Calculated properties

Q: What does ωB97M-V//ωB97X-D3(BJ) give for the gas-phase dissociative ionization e⁻ + CoCp(PF3) → Co(PF3) + Cp⁺ + 2 e⁻ (remark: not checked against measurements; spin-contaminated)?
A: The thermochemical threshold at 0 K is 12.32 eV.

Q: What does B2GP-PLYP-D3(BJ)//ωB97X-D3(BJ) give for neutral loss of N2 on electron ionization of gaseous Fe(CO)4(N2) (products: Fe(CO)4⁺ + N2 + 2 e⁻) (remark: this method's mean absolute error is over its lab check's limit; the double hybrid and the other functionals disagree; a ground state's spin is unsure)?
A: The thermochemical threshold at 0 K is 9.50 eV.

Task: estimate the B2GP-PLYP-D3(BJ)//ωB97X-D3(BJ) result for the gas-phase dissociative ionization e⁻ + S(NMe2)2 → S(NMe2)⁺ + NMe2 + 2 e⁻ (remark: not checked against measurements).
Answer: thermochemical threshold at 0 K 9.69 eV

Q: What does ωB97M-V//ωB97X-D3(BJ) give for the gas-phase ion-pair formation e⁻ + CrCp(CO)(NO) → Cr(CO)(NO)⁺ + Cp⁻ + e⁻ (remark: not checked against measurements; spin-contaminated)?
A: The thermochemical threshold at 0 K is 8.80 eV.

Task: estimate the B2GP-PLYP-D3(BJ)//ωB97X-D3(BJ) result for the process e⁻ + Sc(OAc)3 → Sc(OAc)2 + OAc⁻ (dissociative attachment, gas phase) (remark: not checked against measurements).
Answer: thermochemical threshold at 0 K 2.73 eV

Q: What does ωB97M-V//ωB97X-D3(BJ) give for the gas-phase dissociative electron attachment e⁻ + Zr(vinyl)(NMe2)3 → Zr(NMe2)3⁻ + C2H3 (remark: not checked against measurements)?
A: The thermochemical threshold at 0 K is 3.53 eV.

Q: What does B2GP-PLYP-D3(BJ)//ωB97X-D3(BJ) give for the gas-phase dissociative electron attachment e⁻ + MnCp(C2Me2)(CO) → MnCp(C2Me2)⁻ + CO (C2Me2: 2-butyne) (remark: not checked against measurements; a ground state's spin is unsure; spin-contaminated; an electronic state is unsure)?
A: The thermochemical threshold at 0 K is 0.85 eV.

Q: What does B2GP-PLYP-D3(BJ)//ωB97X-D3(BJ) give for the gas-phase dissociative ionization e⁻ + BCl(NMe2)2 → BCl(NMe2) + NMe2⁺ (rearranged) + 2 e⁻ (remark: not checked against measurements)?
A: The thermochemical threshold at 0 K is 10.44 eV.

Task: estimate the r²SCAN-D4//ωB97X-D3(BJ) result for the gas-phase dissociative ionization e⁻ + FeCpMe(CO)2 → FeCp(CO)2 + CH3⁺ + 2 e⁻ (remark: not checked against measurements).
Answer: thermochemical threshold at 0 K 11.89 eV

Task: estimate the ωB97M-V//ωB97X-D3(BJ) result for the gas-phase ion-pair formation e⁻ + Hf(OMe)3(OSiMe3) → Hf(OMe)3⁺ + OSiMe3⁻ + e⁻ (remark: not checked against measurements).
Answer: thermochemical threshold at 0 K 9.03 eV

Q: What does B2GP-PLYP-D3(BJ)//ωB97X-D3(BJ) give for the gas-phase dissociative ionization e⁻ + CrCp(OH) → Cr(OH)⁺ + Cp + 2 e⁻ (remark: not checked against measurements)?
A: The thermochemical threshold at 0 K is 10.86 eV.

Task: estimate the r²SCAN-D4//ωB97X-D3(BJ) result for the gas-phase dissociative ionization e⁻ + TeH(OtBu) → Te(OtBu)⁺ + H + 2 e⁻ (remark: not checked against measurements).
Answer: thermochemical threshold at 0 K 10.33 eV

Task: estimate the CCSD(T)//ωB97X-D3(BJ) result for the gas-phase dissociative ionization e⁻ + GeCl3(OEt) → GeCl2(OEt) + Cl⁺ + 2 e⁻ (remark: not checked against measurements).
Answer: thermochemical threshold at 0 K 16.86 eV

Task: estimate the r²SCAN-D4//ωB97X-D3(BJ) result for the gas-phase dissociative ionization e⁻ + NbCl5(SMe2) → NbCl4(SMe2)⁺ + Cl + 2 e⁻ (remark: not checked against measurements).
Answer: thermochemical threshold at 0 K 10.11 eV

Q: What does ωB97M-V//ωB97X-D3(BJ) give for the gas-phase ion-pair formation e⁻ + Nb(O)HEt2 → NbHEt2⁺ + O⁻ + e⁻ (remark: not checked against measurements; unsure, as CCSD(T) disagrees)?
A: The thermochemical threshold at 0 K is 12.43 eV.

Task: estimate the CCSD(T)//ωB97X-D3(BJ) result for dissociative electron ionisation of isolated ZrF4(AsH3) (products: ZrF4, AsH3⁺, 2 e⁻) (remark: not checked against measurements).
Answer: thermochemical threshold at 0 K 9.98 eV

Task: estimate the ωB97M-V//ωB97X-D3(BJ) result for the gas-phase dissociative electron attachment e⁻ + BMe2(CH2SiMe3) → BMe2 + CH2SiMe3⁻ (remark: not checked against measurements).
Answer: thermochemical threshold at 0 K 3.70 eV

Q: What does r²SCAN-D4//ωB97X-D3(BJ) give for dissociative electron attachment to gas-phase SbCl2(NiPr2) yielding SbCl(NiPr2)⁻ + Cl (remark: not checked against measurements)?
A: The thermochemical threshold at 0 K is 2.04 eV.

Q: What does r²SCAN-D4//ωB97X-D3(BJ) give for the gas-phase dissociative electron attachment e⁻ + Ti(OMe)4(AsH3) → Ti(OMe)4⁻ + AsH3 (remark: not checked against measurements)?
A: The thermochemical threshold at 0 K is 0.06 eV.

Q: What does CCSD(T)//ωB97X-D3(BJ) give for the gas-phase dissociative electron attachment e⁻ + La(NMe2)2(OH) → La(NMe2)2⁻ + OH (remark: not checked against measurements)?
A: The thermochemical threshold at 0 K is 4.41 eV.

Task: estimate the PBE0-D3(BJ)//ωB97X-D3(BJ) result for the gas-phase ion-pair formation e⁻ + Hf(NMe2)(OH)3 → Hf(OH)3⁻ + NMe2⁺ (rearranged) + e⁻ (remark: not checked against measurements).
Answer: thermochemical threshold at 0 K 9.28 eV

Q: What does r²SCAN-D4//ωB97X-D3(BJ) give for the gas-phase dissociative electron attachment e⁻ + ScCl2(OSiMe3) → ScCl(OSiMe3)⁻ + Cl (remark: not checked against measurements)?
A: The thermochemical threshold at 0 K is 4.21 eV.

Task: estimate the ωB97M-V//ωB97X-D3(BJ) result for the gas-phase dissociative ionization e⁻ + Hf(NHtBu)(OMe)3 → Hf(NHtBu)(OMe)2⁺ (rearranged) + OCH3 + 2 e⁻ (remark: not checked against measurements).
Answer: thermochemical threshold at 0 K 10.63 eV

Q: What does r²SCAN-D4//ωB97X-D3(BJ) give for the gas-phase ion-pair formation e⁻ + GeCl(NMe2) → GeCl⁻ + NMe2⁺ (rearranged) + e⁻ (remark: not checked against measurements)?
A: The thermochemical threshold at 0 K is 7.77 eV.

Q: What does r²SCAN-D4//ωB97X-D3(BJ) give for the gas-phase ion-pair formation e⁻ + TeCl(OSiMe3) → Te(OSiMe3)⁺ + Cl⁻ + e⁻ (remark: not checked against measurements)?
A: The thermochemical threshold at 0 K is 6.93 eV.

Task: estimate the PBE0-D3(BJ)//ωB97X-D3(BJ) result for the gas-phase ion-pair formation e⁻ + Ti(SiMe3)(OMe)3 → Ti(SiMe3)(OMe)2⁺ (rearranged) + OCH3⁻ + e⁻ (remark: not checked against measurements).
Answer: thermochemical threshold at 0 K 8.81 eV

Task: estimate the r²SCAN-D4//ωB97X-D3(BJ) result for the gas-phase dissociative ionization e⁻ + NbHEt4 → NbEt4⁺ (rearranged) + H + 2 e⁻ (remark: not checked against measurements).
Answer: thermochemical threshold at 0 K 7.92 eV

Task: estimate the B2GP-PLYP-D3(BJ)//ωB97X-D3(BJ) result for the gas-phase dissociative ionization e⁻ + YCl3(PMe3) → YCl2(PMe3)⁺ + Cl + 2 e⁻ (remark: not checked against measurements).
Answer: thermochemical threshold at 0 K 11.00 eV

Task: estimate the CCSD(T)//ωB97X-D3(BJ) result for dissociative electron ionisation of isolated P(NCO)3 (products: P(NCO)2, NCO⁺, 2 e⁻) (remark: not checked against measurements).
Answer: thermochemical threshold at 0 K 15.35 eV

Task: estimate the r²SCAN-D4//ωB97X-D3(BJ) result for the gas-phase dissociative ionization e⁻ + HfCl3(hmds) → HfCl2(hmds)⁺ (rearranged) + Cl + 2 e⁻ (hmds: bis(trimethylsilyl)amido) (remark: not checked against measurements).
Answer: thermochemical threshold at 0 K 10.64 eV

Task: estimate the B2GP-PLYP-D3(BJ)//ωB97X-D3(BJ) result for the gas-phase DEA channel GaCl2(NiPr2) + e⁻ → GaCl2⁻ + NiPr2 (remark: not checked against measurements).
Answer: thermochemical threshold at 0 K 0.24 eV

Q: What does PBE0-D3(BJ)//ωB97X-D3(BJ) give for the gas-phase dissociative ionization e⁻ + SbMe2(NEtMe) → SbMe2 + NEtMe⁺ (rearranged) + 2 e⁻ (remark: not checked against measurements)?
A: The thermochemical threshold at 0 K is 7.37 eV.